rev-vdW-DF2 predicts that Ru(C2H4)Cl3 adsorbed on Al-terminated RuAl(100) (remark: this method missed its lab check; the program warned about an electronic state) has a ΔE_form (ref. Ru(s), CH4(g), HCl(g), H2(g)) of -2.69 eV.

r2SCAN+rVV10//rev-vdW-DF2 gives cyclo[CCHCHCHCH] adsorbed on Co/Si-terminated CoSi2(110) (remark: the same calculation in rev-vdW-DF2 missed its lab check) a formation energy referenced to gas-phase CH4 and H2 of 6.15 eV.

optB88-vdW//rev-vdW-DF2 predicts that adsorbed Si atom on Al3Sc(111) with mixed Al–Sc termination (remark: the same calculation in rev-vdW-DF2 missed its lab check) has a formation energy referenced to gas-phase SiH4 and H2 of -0.32 eV.

HSE06 (relaxed in HSE06) predicts that a water interstitial (H2O or 2 OH) in a-InGaZnO4 (low density, 4.75 g cm⁻³) (at a site beside a void where it rests at charge 0 as two hydroxyls, with O bonded to Zn at 2.03 Å, Zn at 2.07 Å, In at 2.20 Å, and O bonded to Zn at 1.95 Å, In at 2.19 Å, Fermi level at the conduction band minimum, against water vapour) (remark: a learned potential made the glass; not checked against measurements, and a related check on crystals missed; without dispersion; one site in one model; includes a lasting rearrangement of the glass) has an energy required to form the defect in charge state 0 of -1.43 eV.

HISS predicts that O interstitial in amorphous In-Ga-Zn-O (In:Ga:Zn = 1:3:6) (averaged across sites, E_F at the CBM, relative to half the O2 energy) (remark: a learned potential made the glass; not checked against measurements, and a related check on crystals missed) has an energy required to form the defect in charge state 0 of 0.87 eV and an energy required to form the defect in charge state -2 of -2.26 eV.

optB88-vdW//rev-vdW-DF2 gives incoming H atom adsorbed on Mo(110) with 2.9 (CH3)3CN per nm² already on the surface (1.75 nm² surface supercell) (remark: the same calculation in rev-vdW-DF2 missed its lab check on clean surfaces) an energy of formation from H2(g) of -0.73 eV.

HISS predicts that F interstitial in amorphous In-Ga-Zn-O (In:Ga:Zn = 1:4:1) (fluoride site in the -1 state, F bound to 2 Ga (1.91, 2.09 Å), E_F at the CB edge, ref. ½F2) (remark: a learned potential made the glass; not checked against measurements; one site in one model) has an energy required to form the defect in charge state -1 of -4.18 eV.

r2SCAN gives N on O's site in amorphous In-Ga oxide (In:Ga = 2:1) (at an O site originally bonded to Ga at 1.92 Å, Ga at 1.94 Å, In at 2.06 Å, Fermi level at the conduction band minimum, against ½N2 and ½O2) (remark: a learned potential made the glass; not checked against measurements, and a related check on crystals missed; one site in one model; in a larger cell the conduction band may take its electrons) an energy required to form the defect in charge state -1 of 4.22 eV.

RPBE//rev-vdW-DF2 predicts that Ta(CH3C(CH2)(CH3)N)(N(CH3)2)3 adsorbed on Al-terminated Al3Ta(110) (remark: the same calculation in rev-vdW-DF2 missed its lab check; some starts fell apart, so it may be short-lived) has a ΔE_form (ref. Ta(s), CH4(g), NH3(g), H2(g)) of 10.33 eV.

r2SCAN gives interstitial-type H defect near the boundary of non-crystalline HfO2 on non-crystalline InGaZn4O7 (1.1 Å from interface 1 in a-InGaZn4O7, bonded to 1 O for q = +1 and to 1 Hf + 1 Zn for q = -1, E_F at the VBM of a-InGaZn4O7, relative to H2 molecules) (remark: one site in one model; not checked against measurements) a formation energy of the +1 charge state of -2.00 eV and a formation energy of the -1 charge state of 2.69 eV.

r2SCAN+rVV10//rev-vdW-DF2 predicts that MoH(NH2)Cp2 adsorbed on Mo/N-terminated β-Mo2N(001) (remark: the same calculation in rev-vdW-DF2 missed its lab check; some starts fell apart, so it may be short-lived) has a ΔE_form (ref. Mo(s), CH4(g), NH3(g), H2(g)) of 8.66 eV.

HSE06 (relaxed in HSE06) gives Cl interstitial in amorphous In-Ga-Zn-O (In:Ga:Zn = 10:1:1) (where at net charge -1 it sits as a chloride ion forming 2.68 Å, 2.75 Å and 2.82 Å Cl–In bonds, electron chemical potential at the CBM, referred to (1/2)Cl2) (remark: a learned potential made the glass; not checked against measurements; one site in one model) an energy required to form the defect in charge state -1 of -0.22 eV.

HSE06 (relaxed in HSE06) predicts that one added water molecule (whole or as two hydroxyls) in amorphous Ga-Zn oxide (Ga:Zn = 1:5) (mean over sites beside voids, Fermi level at the conduction band minimum, against water vapour) (remark: a learned potential made the glass; not checked against measurements, and a related check on crystals missed; without dispersion) has a formation energy (charge 0, as two hydroxyls) of -1.29 eV and a formation energy (charge 0, as a whole molecule) of -0.56 eV.

optB88-vdW//rev-vdW-DF2 gives Ir(CH2CHCH)(CO)3 adsorbed on the Ir (211) facet (remark: the same calculation in rev-vdW-DF2 missed its lab check; some starts fell apart, so it may be short-lived) a ΔE_form (ref. Ir(s), CH4(g), H2O(g), H2(g)) of 5.25 eV.

rev-vdW-DF2 gives Ta(CH3)NCl2 adsorbed on the nitrogen-terminated (10-11) face of epsilon-phase TaN (remark: this method missed its lab check) a formation energy referenced to solid Ta and gas-phase CH4, HCl, NH3 and H2 of -5.19 eV.

HSE06 (relaxed in HSE06) gives Cl_O in amorphous In-Ga-Zn-O (In:Ga:Zn = 1:3:2) (on the oxygen site formerly bound to gallium at 1.79 Å, zinc at 1.94 and 2.10 Å and indium at 2.41 Å, Fermi energy at the conduction band edge, with respect to ½Cl2 and ½O2) (remark: a learned potential made the glass; not checked against measurements; one site in one model) an energy required to form the defect in charge state +1 of 2.58 eV.